[DFT (r2SCAN)] GePt5 (C2/m, monoclinic): imaginary part of the interband dielectric function at 3 eV = 14, imaginary part of the interband dielectric function at 5 eV = 8.2
[DFT (r2SCAN)] GaMgPtRu (Pmmm, orthorhombic): ρλ product along the least favorable axis = 20.8 ×10⁻¹⁶ Ω m²
[DFT (r2SCAN)] IrTi2V (P4/mmm, tetragonal): V-site μ_spin magnitude (incl. SOC) = 1.58 μ_B
[r2SCAN+rVV10] Cs3GaSe3 (P21/c): average Bader volume of Cs = 39.3 Å^3, average Bader volume of Ga = 14.4 Å^3, average Bader volume of Se = 42.1 Å^3